- In3AlP2Sb2 (Amm2): SCAN theoretical smallest direct gap 0.224 eV
- Co2 Ir1 Nb1 (#225), on the lattice of NbCo2Al: WC net magnetic moment 0.48 μB per atom
- B2 SnTe, at 8 GPa: r2SCAN lattice constant a 3.711 Å, density 8.000 g/cm³, mean distance to the nearest neighbour 3.214 Å, shortest distance from Te to its first shell of neighbours 3.214 Å, longest distance from Te to its first shell of neighbours 3.214 Å, change in volume -12.67 % [lab value: SnTe (cubic, Fm-3m) at ambient pressure: density = 6.45 g/cm³]
- SrMoO3 (Imma), +0.8% biaxial strain in the (001) plane: PBEsol+DMFT largest lasting moment of a d shell in the paramagnet 0.500 μB, largest instantaneous moment of a d shell 1.767 μB, mass enhancement of the quasiparticles 1.523
- C1 Cu1 N2 (#166): optB86b-vdW density of states within about 0.2 eV of the Fermi level 0.498 states/eV per atom, mean Fermi velocity 3.811 10⁵ m/s
- Mg3 Nb2 O8 (#12), -1% uniaxial strain along [100]: MACE-MPA-0+D3(BJ) (machine-learned potential) energy relative to the unstrained cell 0.540 meV/atom, uniaxial stress, positive in tension -1.405 GPa
- Mg1 Mo5 S8 (#216): r2SCAN density 4.873 g/cm³, mean distance to the nearest neighbour 2.324 Å, lattice constant a 10.12 Å, mean distance from the S site to its 4 nearest neighbours 2.444 Å
- Cs1 In2 K1 Pb2 (#99): PET-MAD-S 1.6 (machine-learned potential) lowest optical phonon at the zone centre (negative if imaginary) 30.98 cm⁻¹
- Sc2PbSb (Cmcm): r2SCAN formation energy -0.82 eV per atom
- C1 Pb8 Si7 (#160): r2SCAN volume 28.4 Å³ per atom
- Co3 Pd2 Si5 (#123): PET-OMat-S (machine-learned potential) lowest optical phonon at the zone centre (negative if imaginary) 34.18 cm⁻¹
- Ge1 I4 Mn1 (#12): rVV10 shear modulus (Hill average) 10.07 GPa, Young's modulus (Hill average) 25.94 GPa, largest spin moment on one atom 4.518 μB, Poisson's ratio (Hill average) 0.288